DFT results

Within r²SCAN+rVV10, polar Pca2₁ Hf₀.₅Zr₀.₅O₂ containing Zn on 3.12% of cation sites together with compensating O-site vacancies on 1.56% of O sites (stress-free, one quasi-random Zr16Hf15ZnO63 cell, uniform polarization reversal with oxygen crossing the cation planes, through Pbcm) (remark: not checked against measurements) is found to have a ferroelectric switching barrier of 141.3 meV per formula unit, an energy offset of the reversed-polarization state from the starting state, without dopant migration of 0.9 meV per formula unit and a P_s = ΔP/2 along the c axis of 66.6 μC/cm2.
The 24 In atoms in low-density amorphous structure of InGaZnO₄ at 4.75 grams per cubic centimetre (defect-free, quenched sample 7) was studied in r²SCAN (remark: not checked against measurements; a learned potential made the glass), where its initial-state σ(ΔE_B) of In 1s across atoms equals 0.30 eV, its minimum initial-state In 1s binding energy shift relative to the mean equals -0.83 eV and its max. initial-state In 1s BE shift (vs. the mean of these In atoms) equals 0.52 eV.
Within LAK ΔSCF on r²SCAN geometries, an O atom (neighbours Ga at 1.86 Å (which has 3 O), Zn at 1.89 Å (4 O), In at 2.12 Å (5 O); 2.38 Å from the defect) at an O vacancy holding one H (charge -1; as H on metal; the missing O was bonded to 2 In and 1 Ga; nearest metals In at 2.0 Å, In at 2.3 Å, Ga at 2.4 Å, Ga at 3.0 Å and Zn at 3.5 Å) in amorphous In-Ga-Zn-O (In:Ga:Zn = 3:1:2) (remark: not checked against measurements; a learned potential made the glass; metals trap two of the electrons, and in HSE06 such forms are almost never as stable as charge +1; without the cell's charged background, about 0.2 eV higher per unit of positive charge) is found to have a core-electron binding energy shift ΔCEBE of O 1s from the O mean in the defect-free film of -0.44 eV.
Within optB88-vdW//rev-vdW-DF2, Co(0001) slab with an Al(CH₃) adsorbate layer (0.85 nm² cell) (remark: not checked against measurements; at best metastable in rev-vdW-DF2; a forced packing, past saturation) is found to have an average formation energy per adsorbate at a coverage of 11.8 nm⁻², relative to bulk Al and gas-phase CH₄ and H₂ of 0.03 eV.
adsorbed CF₂O on Ir(211) was studied in r²SCAN+rVV10//rev-vdW-DF2 (remark: the same calculation in rev-vdW-DF2 missed its lab check), where its adsorption energy E_ads (negative = bound) equals -1.32 eV and its formation energy (gas-phase reference states: H₂O, CH₄, HF, H₂) equals 1.68 eV.
Within r²SCAN+rVV10//rev-vdW-DF2, the elementary step H₂* + F* → HF* + H* on Mo₃Si(110) with Si termination (remark: not checked against measurements) is found to have a reaction energy with each species adsorbed separately of 1.24 eV.
Within CCSD(T)//ωB97X-D3(BJ), the gas-phase dissociative electron attachment e⁻ + OsMe3 → OsMe2 + CH3⁻ (remark: not checked against measurements) is found to have a thermochemical onset at 0 K of 2.52 eV.
Within r²SCAN, an In atom (neighbours O at 2.07, 2.14, 2.15, 2.18 and 2.28 Å; H at 2.30 Å; nearest metal Zn at 2.97 Å; 2.3 Å from the defect) at an O vacancy holding two H (charge +1; as two H on metals; the missing O was bonded to 1 In and 3 Zn; nearest metals Zn at 1.9 Å, Zn at 2.1 Å, Zn at 2.2 Å, In at 2.4 Å and Zn at 3.0 Å) in amorphous indium zinc oxide with an atomic In:Zn ratio of 1:3 (remark: a learned potential made the glass; the structure isn't a minimum in HSE06; this form is never the stable one in HSE06) is found to have a s-projected atomic spin population (PAW sphere) of -0.001 electrons, an on-site p spin magnetisation within the PAW radius of 0.000 electrons and a local d spin magnetization in the PAW sphere of 0.003 electrons.
Within HSE06 (partly with r²SCAN force constants) + T-matrix and Boltzmann transport, Ag_{C} in diamond (carbon) (neutral, 3 unpaired electrons, 1e20 defects/cm³) (remark: the same calculation in r2SCAN missed its lab check; leaves out scattering by the defect's spin or reorientation; from a small supercell, whose images affect the defect strongly) is found to have a mode-averaged phonon scattering rate at 4 THz due solely to defect-induced mass disorder of 4.3 ns⁻¹, a mode-averaged phonon scattering rate at 6 THz due solely to defect-induced mass disorder of 59 ns⁻¹, a mode-averaged phonon scattering rate at 8 THz due solely to defect-induced mass disorder of 840 ns⁻¹, a mode-averaged phonon scattering rate at 12 THz due solely to defect-induced mass disorder of 130 ns⁻¹, a mode-averaged phonon scattering rate at 16 THz due solely to defect-induced mass disorder of 64 ns⁻¹ and a mode-averaged phonon scattering rate at 24 THz due solely to defect-induced mass disorder of 75 ns⁻¹.
Se-doped InAs (F-43m, 6.25% of As sites substituted, 1.1×10²¹ cm⁻³) (periodic array of neutral dopants, at the undoped r2SCAN+rVV10 lattice, no spin-orbit coupling) was studied in r²SCAN (remark: not checked against measurements), where its band velocity at E_F normalised to the undoped value after correction for band folding by the dopant array equals 1, its Bloch character of the unfolded band at the Fermi energy equals 95 %, its Se character of the band at the Fermi surface equals 3.9 % and its contribution of the replaced host atom to the band at the Fermi surface before doping equals 2.8 %.
Within HSE06 on r²SCAN geometries, an O atom (bonded to 3 In; to 3 In and 1 Ga without the defect; 3.45 Å from the defect) at an O vacancy (charge 0; the missing O was bonded to 3 In and 1 Ga; nearest metals Ga at 1.8 Å, In at 2.0 Å, In at 2.4 Å, In at 2.5 Å and Ga at 3.5 Å) in amorphous In-Ga-Zn-O (In:Ga:Zn = 2:1:2) (remark: such values missed their lab check; a learned potential made the glass) is found to have a ¹⁷O quadrupolar coupling constant C_Q of 4.16 MHz.
Within r²SCAN, Cd_{Si} in low quartz (silicon dioxide) (remark: the spin is unsure) is found to have a number of singly occupied orbitals in the -1 charge state of 1 and a number of singly occupied orbitals in the -2 charge state of 0.0.
Within LC-ωPBE-D3(BJ)/SMD//B3LYP-D4, Ge–Sn oxidation by HO₂⁻(aq) in GeSn modeled as the GeH₃-SnH₃ cluster (3 further explicit waters, etchant at 1 mol/L, one-step oxidation) (remark: this method missed its lab check) is found to have a maximum Gibbs energy rise from the reactants or any minimum to a later transition state at 25 °C of 134.0 kJ/mol and a log10 k (Eyring, per bond, k in s⁻¹, 25 °C, 1 M etchant) of -10.7.
The etch step (*Si)2(*SiH)Si(OH) + H2O(g) + H2O(g) → (*Si)(*SiH)Si(OH)2 + *SiH + H2O(g) (H2O breaking the Si-Si back bond, with a second H2O as the proton's relay) on Si(100)-(2×1):H,OH in which every dimer carries one OH and one H and every OH sits on the same side of the row (1.18 nm² cell) was studied in r²SCAN+rVV10, where its ΔZPE of activation from the adsorbed state equals -0.13 eV, its ZPE correction to E_TS (referenced to separated reactants) equals 0.08 eV, its ZPE correction to the co-adsorption energy of the two molecules in the pre-reaction state equals 0.21 eV and its change in zero-point energy from the separated reactants to the separated products equals 0.01 eV.
antipolar orthorhombic (Pbca) HfO2 (clamped to the polar phase's (001) plane at +1% biaxial strain, in its own lowest orientation) was studied in r²SCAN+rVV10, where its average Bader charge per Hf atom equals 2.73 e and its average Bader charge per O atom equals -1.37 e.
LaPt in Cmcm was studied in LAK (remark: not checked against measurements), where its Sharvin conductance per unit area through the (001) plane equals 0.794 ×10¹⁵ S/m², its Sharvin conductance per unit area through the (100) plane equals 0.631 ×10¹⁵ S/m², its Sharvin conductance per unit area through the (010) plane equals 0.548 ×10¹⁵ S/m², its Sharvin conductance per unit area through the (110) plane equals 0.641 ×10¹⁵ S/m², its Sharvin conductance per unit area through the (101) plane equals 0.746 ×10¹⁵ S/m² and its Sharvin conductance per unit area through the (011) plane equals 0.760 ×10¹⁵ S/m².
HfCl4 adsorbed on a full inhibitor layer of (dimethylamino)trimethylsilane (bound by SiMe3(NMe2) + H* → SiC3H9* + C2H7N; 2.7 per nm²) on OH-terminated amorphous Al₂O₃ (7.2 OH nm⁻²) (1.11 nm² cell, gas at 10 Pa) was studied in transition-state theory on HSE06-D3(BJ)//r²SCAN+rVV10 (remark: not checked against measurements; one patch of a glass that a learned potential made; the slab has a lower form; with estimated vibrations), where its log10 θ_eq of the intact molecule at 250 °C, neglecting reactions equals -5.6.
Within r²SCAN+rVV10//rev-vdW-DF2, Mo(HBr)N(ads) on β-Mo₂N(001) (Mo/N-term.) (remark: the same calculation in rev-vdW-DF2 missed its lab check) is found to have a formation energy relative to Mo(s), HBr(g), NH₃(g) and H₂(g) of 0.61 eV.
An O atom (bonded to 1 In and 3 Zn; 2.62 Å from the defect) at an O vacancy holding one H (charge -1; as H on metal; the missing O was bonded to 3 In and 1 Zn; nearest metals Zn at 1.8 Å, In at 1.8 Å, In at 2.2 Å, Zn at 2.9 Å and In at 3.2 Å) in amorphous indium zinc oxide with an atomic In:Zn ratio of 2:1 was studied in r²SCAN (remark: not checked against measurements; a learned potential made the glass; it may ionize in a larger cell; metals trap two of the electrons, and in HSE06 such forms are almost never as stable as charge +1; without the cell's charged background, about 0.2 eV higher per unit of positive charge; with the core hole its sign may differ), where its initial-state ΔBE(O 1s) vs. the O mean in the defect-free film equals -0.08 eV and its initial-state contribution to the O 1s binding energy shift, referenced to the same atom with no defect present equals 0.38 eV.
Within ωB97M-V//ωB97X-D3(BJ), gaseous GeCpCl3 (name: trichloro(cyclopentadienyl)germane) is found to have a carbon 2p content of the orbital vacated by vertical electron removal of 97 % and a r_rms (ionized orbital, vertical ionization) of 1.7 Å.
Nb_{Al} in copper dialuminide (CuAl₂) in I4/mcm was studied in r²SCAN + defect scattering theory (remark: not checked against measurements), where its isotropic average of the dilute-limit defect resistivity per at.% equals 16.3 μΩ cm per at.%, its a-axis residual resistivity per atomic percent in the dilute limit equals 17.3 μΩ cm per at.% and its c-axis residual resistivity per atomic percent in the dilute limit equals 14.2 μΩ cm per at.%.
The band of the antisymmetric B-Cl stretch of Cl bonded to B and Ru (mixed with the Ru-B stretch of B bonded to two Cl and three Ru; one mode per cell) at the reacting site after the step BCl3 → BCl2* + Cl* on clean Ru(0001) surface (1.0 nm² cell) was studied in rev-vdW-DF2 (remark: not checked against measurements; the product may have lower forms), where its I_IR per cell (E ⊥ surface) equals 0.0 km/mol.
Within r²SCAN with a full core hole, an O atom (neighbours In at 2.07 Å (which has 5 O), In at 2.10 Å (6 O), In at 2.13 Å (6 O); 2.88 Å from the defect) at an O vacancy (charge 0; the missing O was bonded to 3 In; nearest metals In at 1.9 Å, In at 2.0 Å, In at 2.3 Å, In at 3.5 Å and In at 3.8 Å) in amorphous In-Ga-Zn-O (In:Ga:Zn = 10:1:1) (1 eV broadening, energy scale calibrated to ZnO's measured peak) (remark: such values missed their lab check; a learned potential made the glass; it may ionize in a larger cell) is found to have an E_onset (O K-edge, σ = 0.25 Mb) of 530.85 eV, an O K-edge XAS intensity-weighted average energy (IWAE, 528–548 eV) of 538.02 eV, an energy position of peak 1 of 2 in the O K-edge X-ray absorption near-edge structure of 533.5 eV and an energy of the 2nd of 2 maxima in the oxygen K-edge X-ray absorption spectrum of 539.3 eV.
F₂ on unpassivated, bare Ti(0001) (coverage 0.84 per nm², reacted: split into 2 × F (on Ti), 1 F-F bond opened) was studied in r²SCAN+rVV10 (remark: the slab's magnetism is unchecked; the slab's magnetism is probably much exaggerated), where its adsorbate-induced work-function shift, Δφ equals -0.04 eV and its adsorbate magnetic moment, Hirshfeld spin analysis, magnitude equals 0.12 μ_B.